Calculated properties

harmonic transition-state theory on rev-vdW-DF2 predicts that CH3NH2* → CH3* + NH2* on Si-terminated IrSi(011) (b < a < c) (remark: this method missed its lab check on barriers) has a log10(kf/s⁻¹) at 200 °C of -5.3, a log10(kf/s⁻¹) at 300 °C of -2.1, a log10(kf/s⁻¹) at 400 °C of 0.2, a log10 of the reverse rate constant in s⁻¹ at 300 °C, per site at unit coverages of -9.7 and a log10 of the reactive sticking probability at 300 °C of -5.8.

PBEsol gives a random distribution of rhodium vacancies in RhAl (#221) (concentration 24% on the rhodium sublattice, 11.8 per 100 sites overall) a crystallographic density Dx of 6.88 g cm⁻³ and a volume dilatation referred to a perfect lattice of as many sites (uncertain by no less than 0.5 percentage points) of -2.8 %.

transition-state theory on optB88-vdW//r²SCAN+rVV10 predicts that the reaction AlHMe2 → AlMe2* + H* (AlHMe2 = hydridodimethylaluminium) on TiN (100), bare (1.16 nm² slab cell, gas phase at 10 Pa) (remark: r2SCAN+rVV10 missed its lab check on sticking probabilities; a structure isn't fully relaxed; the product can fall back, so it assumes a further step that takes 1 s; with estimated vibrations) has a lg(r_net / s⁻¹) per site, competing pathways excluded, T = 150 °C of -17.0, a lg(r_net / s⁻¹) per site, competing pathways excluded, T = 250 °C of -13.9, a lg(r_net / s⁻¹) per site, competing pathways excluded, T = 350 °C of -11.8 and a lg(r_net / s⁻¹) per site, competing pathways excluded, T = 450 °C of -10.3.

r²SCAN+rVV10 gives the reaction O-H* + NbF5 → O-NbF4* + HF (first ligand exchange) on SiO2(101) (α-cristobalite, 4.9 single silanols/nm²) (in-plane supercell area of 1.63 nm²) (remark: this method missed its lab check on barriers) an energy barrier relative to the adsorbed reactants of 0.66 eV, a relative energy of the TS (separated reactants = 0) of -0.58 eV, a reverse activation energy relative to the adsorbed products of 0.51 eV and a maximum rise in energy from any state to a later one on the full reaction and desorption profile of 1.19 eV.

HISS predicts that an O vacancy with added N near the interface of amorphous Al2O3 on amorphous InGa3Zn2O8 (1.1 Å into the amorphous InGa3Zn2O8 from interface 1) (remark: one site in one model; includes a wider rearrangement of the stack; an unsure charge correction; its depth differs with its charge; the same calculation in HSE06 missed its lab check) has a +4/+2 trap level above the valence band edge of amorphous InGa3Zn2O8 of 2.28 eV.

PBEsol predicts that tetragonal HfO2:Gd,Ta (P42/nmc, 6.25% Gd and 6.25% Ta relative to all cations) (cell and ions relaxed to zero stress, single Hf28Gd2Ta2O64 SQS cell) (remark: the same calculation in r2SCAN+rVV10 missed its lab check; the tetragonal cell is distorted, and is tetragonal only on average) has a relative energy with respect to the ferroelectric Pca2_1 phase of 49.8 meV per formula unit.

transition-state theory on r²SCAN+rVV10 predicts that the reaction C6H18NSi2* + H2O → SiMe3(NHSiMe3) + OH* at a full inhibitor layer of hexamethyldisilazane (bound by SiMe3(NHSiMe3) → Si2C6H18N* + ½ H2; 2.0 per nm²) on W(110) (clean surface) (1.48 nm² slab cell, gas phase at 10 Pa) (remark: this method missed its lab check on layers' densities and losses; some of the layer's molecules broke further as it was packed) has an activation energy from the local Arrhenius slope for gaseous product desorption at 250 °C of 0.86 eV, a log10 of the pre-exponential factor for product desorption in s⁻¹ at 250 °C of 18.7 and a base-10 logarithm of the product desorption rate constant in s⁻¹ at 250 °C of 10.5.

HSE06 on r²SCAN geometries predicts that an In atom (bonded to 5 O; 3.40 Å from the defect) at an O vacancy holding one H (charge +1; as H on metal; the missing O was bonded to 2 In and 1 Ga; nearest metals Ga at 1.8 Å, In at 2.3 Å, In at 2.4 Å, Ga at 3.3 Å and In at 3.4 Å) in underdense amorphous InGaZnO4 of density 5.24 g/cm³ (remark: such values missed their lab check, which had only other elements; a learned potential made the glass; the sign means little, as η is near 1) has a C_Q (e²qQ/h) of ¹¹⁵In of -163 MHz.